1. ZrPt<sub>3</sub>S<sub>8</sub> (P-3m1, trigonal): HSE06+D3(BJ) (remark: doubtful: it includes the strain energy of another functional's geometry) formation energy -0.83 eV per atom
2. Cs<sub>2</sub>GeClBr<sub>5</sub> (I4mm, tetragonal): SCAN (remark: doubtful: it includes the strain energy of another functional's geometry) formation energy -1.45 eV per atom
3. CePdSi (P6<sub>3</sub>/mmc, hexagonal): SevenNet-0 (machine-learned potential) formation energy -0.91 eV per atom
4. LiScBi2O6 (R3): SevenNet-0 (machine-learned potential) formation energy -1.81 eV per atom
5. FeNi2B (Pnma): DFT-PBEsol formation energy -0.25 eV per atom
6. Pb<sub>4</sub>SSe<sub>2</sub>Te (Imma, orthorhombic), Imma order with 46% unlike pairs: DFT-HSE06 formation energy -0.54 eV per atom
7. W<sub>2</sub>CoNi<sub>2</sub>Si<sub>4</sub> (P3m1, trigonal): DFT-r2SCAN formation energy 0.00 eV per atom
8. C<sub>18</sub>Cl<sub>12</sub> (C2/c, monoclinic): r2SCAN+D3(BJ) formation energy -0.04 eV per atom
9. W2RuPt (P4/mmm): PET-OMat-S (machine-learned potential) formation energy -0.15 eV per atom
10. Ba2HfBiO6 (No. 2): MACE-MPA-0 (machine-learned potential) (remark: doubtful) formation energy -2.72 eV per atom
11. Y<sub>4</sub>Sb<sub>3</sub>Bi (Cmmm, orthorhombic): DFT-PBEsol formation energy -1.15 eV per atom
12. RuCo<sub>2</sub>NiRh<sub>2</sub>Al<sub>6</sub> (Pmm2, orthorhombic): DFT-r2SCAN formation energy -0.81 eV per atom
13. Pb<sub>4</sub>H<sub>6</sub>Cl<sub>10</sub>Si<sub>4</sub> (P-1, triclinic): PET-OMat-S+D3(BJ) (machine-learned potential) formation energy -0.53 eV per atom
14. Al<sub>7</sub>P<sub>6</sub>Sb (Cm, monoclinic): DFT-r2SCAN formation energy -0.65 eV per atom
15. carbon diselenide (P4<sub>2</sub>/mnm, tetragonal): r2SCAN+D4 formation energy 0.68 eV per atom
16. Ge<sub>2</sub>H<sub>2</sub>Cl<sub>4</sub> (P2<sub>1</sub>/c, monoclinic): r2SCAN+D3(BJ) formation energy -0.69 eV per atom